Calculated properties

SOGGA gives SrTiB4 (strontium titanium boride) (space group No. 191) a ΔHf of -0.49 eV per atom.
r²SCAN gives Ca2PdZn2 (space group Immm) (remark: doubtful: it includes the strain energy of another functional's geometry) a ΔHf of -0.47 eV per atom.
r²SCAN gives AgCu2BiSe4 (silver copper bismuth selenide) (space group No. 121) a ΔHf of -0.19 eV per atom.
GGA-PBEsol predicts that MgTaCu4 (space group F-43m) has a ΔHf of 0.09 eV per atom.
WC gives Hg2Zn6S7Se (space group P3m1) (remark: doubtful: it includes the strain energy of another functional's geometry) a ΔHf of -0.64 eV per atom.
r²SCAN predicts that Ge10SiC (space group No. 8) has a ΔHf of 0.22 eV per atom.
GGA-PBEsol predicts that SrIrAlO6 (strontium iridium aluminum oxide) (space group No. 163) has a ΔHf of -1.84 eV per atom.
GGA-PBEsol predicts that Mg6CuGa2 (space group P-62m) has a ΔHf of -0.12 eV per atom.